Crystal; Space group; Functional; Formation energy per atom [eV per atom]
MnMo2CoGe2; P3m1, trigonal; DFT-PBEsol; -0.1
WMoRu3Co3; Pm; DFT-r2SCAN; 0.0